DFT results

At the HSE06 ΔSCF on r2SCAN+rVV10 geometries level, a C atom (bonded to H and 2 C; C-C 1.36 to 1.48 Å) of intact adsorbed Pt(MeCp)Me3 on clean (100) surface of germanium with p(2×2) ordering of buckled dimers (coverage 0.78 per nm²) (remark: its lab check passed, but had no case like this; partly dissociated, with a bond stretched by over 18%; at best metastable, as a reacted form is lower; less sure, as electrons probably drifted into a level that the hole pulls down) shows an E_B(C 1s) (adsorbate-free surface E_vac = 0, calibrated to one experimental line) of 288.90 eV. According to r2SCAN ΔSCF on r2SCAN+rVV10 geometries, a C atom (bonded to H, O and 2 C) of intact adsorbed iPrOH on surface-fluorinated monoclinic HfO₂(001) bearing 7.6 bridging fluorine atoms per square nanometer (coverage 0.95 per nm²) (remark: its lab check passed, but had no case like this; one of several forms of this termination; the surface is metastable, as it has a lower form) has an E_B(C 1s) (adsorbate-free surface E_vac = 0, calibrated to one experimental line) of 292.38 eV.